Computed values

tetragonal GeO2, oxygen divacancy (VO–VO), charge +1, spin 1/2, about C2h symmetry, nucleus: Ge with 4 O at 1.86 to 1.97 Å, with the most spin, mean of 2 alike by PBEsol on HSE06 geometries => germanium-73 quadrupole coupling constant (QCC) 49.7 MHz, Voronoi atomic spin population ρ 0.236 electrons